Calculations on the (10-10) face of beta-Ge3N4 (P63/m) (t_film = 13.9 Å) with DFT (r2SCAN) yield a γ_surf of 1.85 J/m².
Calculations on the (110) face of monoclinic Au2PdSn4 (C2/m) (t_film = 7.8 Å) with r2SCAN+D3(BJ)-ATM (remark: doubtful: it includes the strain energy of another functional's geometry) yield a γ_surf of 0.87 J/m².
Calculations on the (10-10) surface of YAuO2 (R-3m) (10.2 Å film) with r2SCAN+D3(BJ) yield a γ_surf of 2.08 J/m².
With DFT-LDA, we obtain for the (11-20) face of hexagonal PtSbSr (P-6m2) (t_film = 6.8 Å) (remark: doubtful: it includes the strain energy of another functional's geometry) a γ_surf of 1.10 J/m².
Calculations on the (100) face of tetragonal Al2GaIn2Sb5 (I-4m2) (t_film = 8.9 Å) with DFT (r2SCAN) yield a γ_surf of 0.53 J/m².
With r2SCAN+SOC, we obtain for the (100) face of monoclinic CuSScSe (C2/m) (t_film = 12.4 Å) (remark: doubtful: it includes the strain energy of another functional's geometry) a γ_surf of 0.39 J/m².
With DFT-LDA, we obtain for the (10-10) face of hexagonal FePt5 (P-62m) (t_film = 8.2 Å) (remark: doubtful: it includes the strain energy of another functional's geometry) a γ_surf of 2.69 J/m².
With DFT-LDA, we obtain for the (110) surface of Pd3CuGa2 (P4/mmm) (8.9 Å film) (remark: doubtful: it includes the strain energy of another functional's geometry) a γ_surf of 1.40 J/m².
Calculations on the (111) face of cubic BiCs2F6 (Fm-3m) (t_film = 10.7 Å) with DFT (PBEsol) yield a γ_surf of 0.05 J/m².
With PET-MAD-S 1.6 (machine-learned potential), we obtain for the (11-20) face of hexagonal N2SSbTi4 (P-6m2) (t_film = 6.4 Å) a γ_surf of 1.59 J/m².
Calculations on the (10-10) face of hexagonal CoRu3 (P63/mmc) (t_film = 4.6 Å) with DFT (PBEsol) yield a γ_surf of 3.16 J/m².
With hybrid DFT (HSE06), we obtain for the (10-10) face of hexagonal GeHf3Si2Ti3 (P-62m) (t_film = 12.1 Å) (remark: doubtful: it includes the strain energy of another functional's geometry) a γ_surf of 2.62 J/m².